Calculated properties

Within transition-state theory on ωB97M-V//r2SCAN+rVV10 with a CCSD(T) cluster correction, the etch step (*O)3Si(OH) + HCl(g) → (*O)2SiCl(OH) + *OH (HCl breaking the Si-O back bond) on α-cristobalite SiO2(101) with 4.9 single silanols per nm² (1.63 nm² cell) (remark: r2SCAN+rVV10 missed its lab check on barriers) is found to have a log10 of the reaction rate per free site (s⁻¹) from the gas at 1 Torr and 25 °C of -18.7, a log10 of the reaction rate per free site (s⁻¹) from the gas at 1 Torr and 250 °C of -9.9, a log10 of the reaction rate per free site (s⁻¹) from the gas at 1 Torr and 600 °C of -5.2, a log10 of the rate constant (s⁻¹) from the adsorbed state at 25 °C of -13.1, a log10 of the rate constant (s⁻¹) from the adsorbed state at 250 °C of -2.4 and a log10 of the rate constant (s⁻¹) from the adsorbed state at 600 °C of 3.3. The etch step H(g) → H (on its neighbour Si), with the surface's Si-Si parted (the first reaction of H• near the Si-Si back bond of (*Si)2(*SiCl)SiCl) on Si(100)-(2×1) passivated with one Cl per dimer atom (two per dimer) (surface unit cell of 1.18 nm²) was studied in transition-state theory on HSE06-D3(BJ)//r2SCAN+rVV10 (remark: this method missed its lab check on barriers; a lower path may exist; another bond may react more easily; semilocal DFT tends to lower or remove radicals' barriers; the saddle may be that of another motion), where its log10 of the reaction rate per free site (s⁻¹) from the gas at 1 Torr and 25 °C equals 4.4, its log10 of the reaction rate per free site (s⁻¹) from the gas at 1 Torr and 250 °C equals 4.8 and its log10 of the reaction rate per free site (s⁻¹) from the gas at 1 Torr and 600 °C equals 5.0. Within transition-state theory on rev-vdW-DF2//r2SCAN+rVV10, the etch step (*Ge)2(*SiCl)GeCl + HCl(g) → (*Ge)2GeCl2 + *SiHCl (HCl breaking the Ge-Si dimer bond) on chlorine-passivated Si0.5Ge0.5(100)-2×1 surface with a single Cl bonded to every dimer atom (Ge site with initial bond lengths Ge–Cl 2.16 Å, Ge–Ge 2.44 and 2.45 Å, Ge–Si 2.47 Å, cleavage of the 2.47 Å bond, 1.22 nm² surface cell) (remark: r2SCAN+rVV10 missed its lab check on barriers; one random arrangement of the alloy) is found to have a log10 of the reaction rate per free site in s⁻¹ from the gas phase at 1 Torr and 25 °C of -19.2, a log10 of the reaction rate per free site in s⁻¹ from the gas phase at 1 Torr and 250 °C of -9.8, a log10 of the reaction rate per free site in s⁻¹ from the gas phase at 1 Torr and 600 °C of -4.6 and a log10 of the rate constant in s⁻¹ for reaction from the adsorbed state at 25 °C of -12.6. Within transition-state theory on rev-vdW-DF2//r2SCAN+rVV10, the etch step CH2F2(g) → CH2 (on 1 N) + 2 F (each on 1 Al) (CH2F2 breaking its C-F bond) on bare AlN(10-10) (0.93 nm² cell) (remark: not checked against measurements) is found to have a log10 of the reaction rate per free site in s⁻¹ from the gas phase at 1 Torr and 250 °C of 2.1, a log10 of the reaction rate per free site in s⁻¹ from the gas phase at 1 Torr and 600 °C of 2.1, a log10 of the rate constant in s⁻¹ for reaction from the adsorbed state at 25 °C of 0.9, a log10 of the rate constant in s⁻¹ for reaction from the adsorbed state at 250 °C of 6.0 and a log10 of the rate constant in s⁻¹ for reaction from the adsorbed state at 600 °C of 8.8. Within transition-state theory on ωB97M-V//r2SCAN+rVV10, the reaction O-H* + ZnEt2 → O-ZnEt* + C2H6 (first ligand exchange) on hydroxylated m-HfO2(001), OH_br density = 7.6 nm⁻² (br = bridging) (surface cell area 1.06 nm²) (remark: r2SCAN+rVV10 missed its lab check on barriers) is found to have a log10 of the reaction rate per free site in s⁻¹ from the gas at 1 Torr and 300 °C of 4.3, a log10 of the reaction rate per free site in s⁻¹ from the gas at 1 Torr and 400 °C of 3.6, a log10 of the rate constant in s⁻¹ from the adsorbed state at 100 °C of 4.0, a log10 of the rate constant in s⁻¹ from the adsorbed state at 200 °C of 5.8, a log10 of the rate constant in s⁻¹ from the adsorbed state at 300 °C of 7.0 and a log10 of the rate constant in s⁻¹ from the adsorbed state at 400 °C of 7.8. Within transition-state theory on HSE06-D3(BJ)//r2SCAN+rVV10 with a CCSD(T) cluster correction, the etch step (*N)SiF3 + HF(g) → *NH + SiF4(g) (HF breaking the last Si-N back bond; once the site has reacted with 2 HF) on β-Si3N4(0001) with 6.0 OH and 6.0 NH per nm² (1.50 nm² cell) (remark: r2SCAN+rVV10 missed its lab check on barriers; a higher saddle may lie on the way; the reference surface relaxed to a lower form; the surface is metastable, as it has a lower form) is found to have a log10 of the reaction rate per free site in s⁻¹ from the gas phase at 1 Torr and 25 °C of -8.5, a log10 of the reaction rate per free site in s⁻¹ from the gas phase at 1 Torr and 250 °C of -4.1, a log10 of the reaction rate per free site in s⁻¹ from the gas phase at 1 Torr and 600 °C of -1.7, a log10 of the rate constant in s⁻¹ for reaction from the adsorbed state at 25 °C of -7.9, a log10 of the rate constant in s⁻¹ for reaction from the adsorbed state at 250 °C of 0.6 and a log10 of the rate constant in s⁻¹ for reaction from the adsorbed state at 600 °C of 5.0. Within transition-state theory on rev-vdW-DF2//r2SCAN+rVV10, the reaction GeH4(g) → GeH3* + H* (dissociative adsorption; GeH3 goes to the P atom and H to the Si atom) at the two atoms of one dimer (bare Si and bare P) on clean Si(001)-2x1 (surface cell area 2.36 nm²) (remark: r2SCAN+rVV10 missed its lab check on barriers) is found to have a log10 of the reaction rate per free site in s⁻¹ from the gas at 1 Torr and 400 °C of 1.6, a log10 of the reaction rate per free site in s⁻¹ from the gas at 1 Torr and 600 °C of 2.0, a log10 of the reaction rate per free site in s⁻¹ from the gas at 1 Torr and 800 °C of 2.3, a log10 of the reaction rate per free site in s⁻¹ from the gas at 1 Torr and 1000 °C of 2.5 and a log10 of the rate constant in s⁻¹ from the adsorbed state at 400 °C of 10.0. The etch step H(g) → H (on its neighbour Ge), with none of the surface's bonds parted (the first reaction of H• near the Ge-Ge back bond of (*Ge)3GeCl) on Ge(111):Cl with one Cl per top Ge (surface unit cell of 1.25 nm²) was studied in transition-state theory on HSE06-D3(BJ)//r2SCAN+rVV10 (remark: this method missed its lab check on barriers; a lower path may exist; another bond may react more easily; semilocal DFT tends to lower or remove radicals' barriers; the saddle may be that of another motion), where its log10 of the reaction rate per free site (s⁻¹) from the gas at 1 Torr and 25 °C equals 2.4, its log10 of the reaction rate per free site (s⁻¹) from the gas at 1 Torr and 250 °C equals 3.6 and its log10 of the reaction rate per free site (s⁻¹) from the gas at 1 Torr and 600 °C equals 4.3.